When the ligand transfer F* + Hacac → acac* + HF, which hands acac to a top Ga atom (originally bonded to 3 F and 2 O) on fluorine-passivated β-Ga₂O₃(010) with 11.6 fluorine atoms per nm² (1.37 nm² supercell) is calculated with r2SCAN+rVV10 (remark: the surface is metastable, as it has a lower form), the d(O–Ga) of the new bond in the product is 1.89 Å.